- ZnGeO<sub>3</sub> ilmenite, ε<sub>biax</sub> = +2.4% in the (0001) plane: r²SCAN energy relative to the unstrained cell 16.19 meV/atom, mean in-plane stress, positive in tension 10.66 GPa
- ordered Si<sub>0.125</sub>Ge<sub>0.875</sub> (space group P-4m2), uniaxial strain ∥ [110]: -1%: PET-OMAD-S (machine-learned potential) energy relative to the unstrained cell 0.523 meV/atom, uniaxial stress, positive in tension -0.759 GPa
- SrZrSi2O7 (space group C2), -1% biaxial strain in the (001) plane: PBEsol energy relative to the unstrained cell 1.579 meV/atom, mean in-plane stress, positive in tension -1.974 GPa
- double perovskite Ca<sub>3</sub>WO<sub>6</sub>, ε<sub>biax</sub> = +2.4% in the (100) plane: PET-OMat-S (machine-learned potential) energy relative to the unstrained cell 10.39 meV/atom, mean in-plane stress, positive in tension 5.053 GPa
- NaMgBN2 (space group I-4m2), -0.75% uniaxial strain along [001]: r²SCAN energy relative to the unstrained cell 0.213 meV/atom, uniaxial stress, positive in tension -0.594 GPa
- Ga<sub>4</sub>AlP<sub>4</sub>As (space group Imm2), ε<sub>biax</sub> = +0.8% in the (010) plane: r²SCAN energy relative to the unstrained cell 1.545 meV/atom, mean in-plane stress, positive in tension 1.474 GPa
- Zr<sub>2</sub>Al (space group I4/mcm), uniaxial strain ∥ [100]: +4.5%: EAM (force field) energy relative to the unstrained cell -0.286 meV/atom, uniaxial stress, positive in tension -0.385 GPa
- 2H-SiC, uniaxial strain ∥ [0001]: -3%: PBEsol energy relative to the unstrained cell 16.23 meV/atom, uniaxial stress, positive in tension -16.61 GPa
- B<sub>2</sub>PSb (space group R3m), under uniaxial strain of +1.5% in the [0001] direction, other dimensions fixed: PBEsol energy relative to the unstrained cell 3.161 meV/atom, uniaxial stress, positive in tension 4.617 GPa
- BaAl<sub>2</sub>O<sub>4</sub> (space group Ama2), (001) plane strained biaxially by +2%, remaining dimensions unchanged: AM05 energy relative to the unstrained cell 8.019 meV/atom, mean in-plane stress, positive in tension 4.061 GPa
- ordered MgSe<sub>0.2</sub>Te<sub>0.8</sub> (space group I-4m2), (001) plane strained biaxially by -3%, remaining dimensions unchanged: PET-OMAD-S (machine-learned potential) energy relative to the unstrained cell 14.85 meV/atom, mean in-plane stress, positive in tension -2.658 GPa
- purple plague (AuAl<sub>2</sub>), ε<sub>biax</sub> = +1.2% in the (001) plane: SevenNet-l3i5 (machine-learned potential) energy relative to the unstrained cell 1.323 meV/atom, mean in-plane stress, positive in tension 0.958 GPa
- K2Li3I5 (space group C2/m), +1.8% shear strain between [001] and [010]: r²SCAN energy relative to the unstrained cell 0.263 meV/atom, shear stress 0.134 GPa
- Cs<sub>2</sub>BaCd<sub>2</sub>Se<sub>4</sub> (space group C2/m), under uniaxial strain of +3.6% in the [100] direction, other dimensions fixed: PET-OMAD-S (machine-learned potential) energy relative to the unstrained cell 5.431 meV/atom, uniaxial stress, positive in tension 1.347 GPa
- VCoGe (space group P6<sub>3</sub>/mmc), ε<sub>biax</sub> = -1.6% in the (0001) plane: HSE06 energy relative to the unstrained cell 8.949 meV/atom, mean in-plane stress, positive in tension -7.494 GPa
- Si3GeSn2 (space group I-4m2), +1% biaxial strain in the (001) plane: GFN1-xTB (tight binding) energy relative to the unstrained cell 1.320 meV/atom, mean in-plane stress, positive in tension 0.811 GPa
- Cs<sub>2</sub>SrMg<sub>2</sub>S<sub>4</sub> (space group C2/m), ε<sub>biax</sub> = -1.6% in the (001) plane: r²SCAN energy relative to the unstrained cell 3.163 meV/atom, mean in-plane stress, positive in tension -1.086 GPa
- rocksalt TaC (space group Fm-3m), uniaxial strain ∥ [111]: +3%: r²SCAN (remark: doubtful) energy relative to the unstrained cell 13.68 meV/atom
- LiZrRhSn (space group F-43m), ε<sub>biax</sub> = -1.5% in the (001) plane: PBEsol energy relative to the unstrained cell 4.783 meV/atom, mean in-plane stress, positive in tension -3.055 GPa
- Cu<sub>3</sub>VS<sub>3</sub>Se (space group R3m), uniaxial strain ∥ [11-20]: +0.75%: PET-OMat-S (machine-learned potential) energy relative to the unstrained cell 0.184 meV/atom, uniaxial stress, positive in tension 0.402 GPa
- Mn3Pt2 (space group P4/mmm), +2% uniaxial strain along [100], other dimensions held: r²SCAN (remark: not the ground state; doubtful) energy relative to the unstrained cell 6.063 meV/atom, uniaxial stress, positive in tension -0.804 GPa
- CeSnO4 (space group P4/mmm), -4.5% biaxial strain in the (001) plane: rev-vdW-DF2 energy relative to the unstrained cell 67.73 meV/atom, mean in-plane stress, positive in tension -20.15 GPa
- Mg2Si (space group Fm-3m), +2% uniaxial strain along [111]: vdW-DF-C09 energy relative to the unstrained cell 2.974 meV/atom, uniaxial stress, positive in tension 2.098 GPa
- ordered Ge<sub>0.25</sub>Si<sub>0.75</sub> (space group P-4m2), uniaxial strain ∥ [100]: +2.4%: Tersoff (force field) energy relative to the unstrained cell 5.244 meV/atom, uniaxial stress, positive in tension 3.420 GPa